Q: What does r²SCAN+SOC give for the (112̄0) facet of Tl₂YNaCl₆ (R3̄, no. 148) (11.3 Å thick film) (remark: doubtful: it includes the strain energy of another functional's geometry)?
A: The surface energy γ is 0.29 J/m^2.

Task: estimate the DFT (r2SCAN) result for a P dopant on a S site (P_S) (site 1 of 4) in InBi₃S₆ (Cmc2₁, no. 36) (1 in every 24 substituted).
Answer: substitution energy E_sub 1.96 eV